Computed values

Calculations on Sr2BiAuO6 in C2/m with DFT-r2SCAN yield an average volume per atom of 15.1 A^3/atom.

With DFT-r2SCAN, we obtain for Y5In in Amm2 an average volume per atom of 31.0 A^3/atom.

With DFT-r2SCAN, we obtain for BeSe in P42/mnm an average volume per atom of 18.0 A^3/atom.

Calculations on Ni14AlAs in P4/mmm with DFT-r2SCAN yield an average volume per atom of 10.8 A^3/atom.

Calculations on monoclinic GeNTe in Cm with r²SCAN+rVV10 yield an average volume per atom of 29.6 A^3/atom.

Calculations on orthorhombic ScRuAl in Pnma with DFT-r2SCAN yield an average volume per atom of 16.8 A^3/atom.

Calculations on C14H14Br2N6O in P-1 with r²SCAN+rVV10 yield an average volume per atom of 10.7 A^3/atom.

With DFT-r2SCAN, we obtain for orthorhombic Ba8Mg2In in Immm an average volume per atom of 48.3 A^3/atom.

With DFT-r2SCAN, we obtain for orthorhombic Mg14SnBi in Amm2 an average volume per atom of 23.2 A^3/atom.

With DFT-r2SCAN, we obtain for AuIr(SO4)2 in C2/m an average volume per atom of 14.1 A^3/atom.

With r²SCAN+U, we obtain for orthorhombic RaMoF5 in P2_12_12_1 an average volume per atom of 15.8 A^3/atom.

With r²SCAN+U+rVV10, we obtain for monoclinic Cs4MnCl6 in Cc an average volume per atom of 35.4 A^3/atom.

Calculations on Cd2As2PI in C2/c with r²SCAN+rVV10 yield an average volume per atom of 25.6 A^3/atom.

With DFT-r2SCAN, we obtain for orthorhombic TbAuAl in Pnma an average volume per atom of 20.8 A^3/atom.

Calculations on monoclinic Au8Al2Sn in C2/m with DFT-r2SCAN yield an average volume per atom of 18.0 A^3/atom.

Calculations on trigonal Y2HfAs3 in P-3m1 with DFT-r2SCAN yield an average volume per atom of 22.7 A^3/atom.